VNbCSn (P-3m1, trigonal), H(i)^{0} defect, 32-site supercell | AM05 | D(E) averaged from about 0.4 eV below to about 0.4 eV above E_F 0.623 states/eV per atom
Mg3Al13 (Amm2, orthorhombic), Cd(Mg) defect (next to 10 Al and 2 Mg), 1 of 6 replaced | mBEEF | D(E) averaged from about 0.4 eV below to about 0.4 eV above E_F 0.336 states/eV per atom
Mg11YCu (C2/m, monoclinic), Cu(Mg)^{0} defect (next to 1 Cu, 12 Mg and 1 Y), 52-site supercell | HISS | D(E) averaged from about 0.4 eV below to about 0.4 eV above E_F 0.409 states/eV per atom
Sc2ZrCoCu2Al3 (Amm2, orthorhombic) | LDA | D(E) averaged from about 0.4 eV below to about 0.4 eV above E_F 0.887 states/eV per atom
Pd4S (P-421c, tetragonal) | MS0 | D(E) averaged from about 0.4 eV below to about 0.4 eV above E_F 0.611 states/eV per atom
TiTe3 (P21/m, monoclinic) | LDA | D(E) averaged from about 0.4 eV below to about 0.4 eV above E_F 0.402 states/eV per atom
IrSn4 (C2/m, monoclinic), Vac(Sn)^{0} defect, 30-site supercell | vdW-DF2 | D(E) averaged from about 0.4 eV below to about 0.4 eV above E_F 0.449 states/eV per atom
Nb5Te4 (I4/m, tetragonal) | HSE06 | D(E) averaged from about 0.4 eV below to about 0.4 eV above E_F 0.442 states/eV per atom
NbO-type MoN, C(N) defect, 1 of 12 replaced | PBEsol+D3(BJ)-ATM | D(E) averaged from about 0.4 eV below to about 0.4 eV above E_F 0.371 states/eV per atom
Sr2PtPd3Si4 (C222, orthorhombic), In(Pd) defect (4-fold site), 1 of 9 replaced | LDA | D(E) averaged from about 0.4 eV below to about 0.4 eV above E_F 0.451 states/eV per atom
ScTaFe4 (F-43m, cubic), Hf(Ta) defect, 1 of 4 replaced | HSE06 | D(E) averaged from about 0.4 eV below to about 0.4 eV above E_F 0.301 states/eV per atom | spin polarization near E_F 42.42 % | largest single-site spin moment (m_max) 2.912 μB
ordered Ta0.2Nb0.8N (Cm, monoclinic) | r²SCAN (remark: doubtful: the average over energy may be far from the value at the Fermi level itself, and can even change the other way) | D(E) averaged from about 0.4 eV below to about 0.4 eV above E_F 0.110 states/eV per atom
TiCr2 (Fd-3m), Cu substituting for Cr, 1 in 16 | LDA | D(E) averaged from about 0.4 eV below to about 0.4 eV above E_F 0.866 states/eV per atom
Mg5Y6Bi (Immm, orthorhombic), Vac(Y)^{0} defect (next to 1 Bi, 7 Mg and 6 Y), 24-site supercell | HSE03 | D(E) averaged from about 0.4 eV below to about 0.4 eV above E_F 0.769 states/eV per atom
Zr4AlN2 (Cmcm, orthorhombic) | r²SCAN | D(E) averaged from about 0.4 eV below to about 0.4 eV above E_F 0.390 states/eV per atom
body-centered cubic Nb | r2SCAN-L | D(E) averaged from about 0.4 eV below to about 0.4 eV above E_F 1.475 states/eV per atom
InGaSn2 (P4/mmm), Tl substituting for In, 1 in 8 | LDA (remark: doubtful: the cells may differ in a second way, such as a distortion that only some of them made, so their differences needn't come from the stated change) | D(E) averaged from about 0.4 eV below to about 0.4 eV above E_F 0.482 states/eV per atom
Nb3Mo (Fm-3m, cubic), Vac(Nb)^{0} defect (next to 8 Nb), 32-site supercell | PBEsol | D(E) averaged from about 0.4 eV below to about 0.4 eV above E_F 1.050 states/eV per atom
Hf3Ni2Si2Ge2 (Cm, monoclinic) | TM | D(E) averaged from about 0.4 eV below to about 0.4 eV above E_F 0.387 states/eV per atom
LaAlGe (P63/mmc, hexagonal) | PBEsol (remark: doubtful) | D(E) averaged from about 0.4 eV below to about 0.4 eV above E_F 0.348 states/eV per atom
SrAu2Ga2 (Cmme, orthorhombic), Hg(Ga) defect (5-fold site), 1 of 12 replaced | LDA | D(E) averaged from about 0.4 eV below to about 0.4 eV above E_F 0.434 states/eV per atom
ReMoB4 (Cm) | LDA | D(E) averaged from about 0.4 eV below to about 0.4 eV above E_F 0.252 states/eV per atom
Sr2RuCoSi2 (P-4m2, tetragonal) | HSE06 | D(E) averaged from about 0.4 eV below to about 0.4 eV above E_F 0.430 states/eV per atom
Pd7ZnAs2Te2 (I4/mmm), neutral Te-on-As antisite, 24-atom cell | HSE12 | D(E) averaged from about 0.4 eV below to about 0.4 eV above E_F 0.279 states/eV per atom
TiNbCN (P-6m2, hexagonal) | r²SCAN | D(E) averaged from about 0.4 eV below to about 0.4 eV above E_F 0.468 states/eV per atom
In2AlN2As (P3m1, trigonal), Si(As) defect, 1 of 4 replaced | HSE06 | D(E) averaged from about 0.4 eV below to about 0.4 eV above E_F 0.098 states/eV per atom
NbNi2 (P63/mmc), neutral Nb-on-Ni antisite (site 1 of 2), 36-atom cell | PBEsol | D(E) averaged from about 0.4 eV below to about 0.4 eV above E_F 1.248 states/eV per atom
Zr4TiC5 (C2/m), Hf substituting for Zr (site 1 of 2), 1 in 12 | PBEsol | D(E) averaged from about 0.4 eV below to about 0.4 eV above E_F 0.168 states/eV per atom
TiWB2 (Pmc21, orthorhombic) | mBEEF | D(E) averaged from about 0.4 eV below to about 0.4 eV above E_F 0.206 states/eV per atom
WSn3S5Se3 (Cm, monoclinic), W(Sn)^{0} defect (next to 5 S and 1 Se), 24-site supercell | r²SCAN | D(E) averaged from about 0.4 eV below to about 0.4 eV above E_F 0.219 states/eV per atom
Fe5Si3 (Im-3m, cubic), Mn(Fe) defect (next to 8 Fe), dopant: Mn, 20% | r²SCAN | D(E) averaged from about 0.4 eV below to about 0.4 eV above E_F 0.320 states/eV per atom | spin polarization near E_F 93.39 % | net magnetic moment of the simulation cell (spin only) 3 μB | largest single-site spin moment (m_max) 2.850 μB
KNaZnCdBiSb (Cm) | PBEsol | D(E) averaged from about 0.4 eV below to about 0.4 eV above E_F 0.111 states/eV per atom | ΔE_mix vs. P3m1 KNaCd2BiSb and P3m1 KNaZn2BiSb 22.16 meV per atom